DFT results

Compound  Case  Theory  Remark  Zero-point energy difference (gas − solid) [kJ mol⁻¹]
sublimation 1/2 In2(mmp)2(Me)4(s) → InC7H17O2(g)  molecular crystal, sp. gr. P21/c, Z(primitive) = 2  rev-vdW-DF2  this method missed its lab check on differences between like compounds  -3.9
solid Ti(C4H12AsClN2)(NMe2)Cl3 (C4H12AsClN2 has SMILES CN(C)[As](Cl)N(C)C)  molecular crystal, sp. gr. P21/c, Z(primitive) = 4  rev-vdW-DF2  this method missed its lab check on differences between like compounds  -2.9
solid-phase Fe(C7H4F6P)2  molecular crystal, sp. gr. C2/c, Z(primitive) = 2  rev-vdW-DF2  this method missed its lab check on differences between like compounds  -2.3
sublimation Os2(C5Me5)2H4(s) → Os2(C5Me5)2H4(g)  molecular crystal, sp. gr. P2/c, Z(primitive) = 2  rev-vdW-DF2  this method missed its lab check on differences between like compounds  0.8
sublimation Al2(C5H10N)2(Me)4(s) → Al2(C5H10N)2(Me)4(g) (C5H10N has SMILES [NH-]C1CCCC1)  crystal of discrete molecules, P41212, 4 f.u. per primitive cell  rev-vdW-DF2  this method missed its lab check on differences between like compounds  -3.3
sublimation 1/4 Zn4(C5H9O2)4(Et)4(s) → ZnC7H14O2(g) (C5H9O2 has SMILES [O-]CC1CCCO1)  molecular crystal, sp. gr. I41/a, Z(primitive) = 2  rev-vdW-DF2  this method missed its lab check on differences between like compounds  -1.4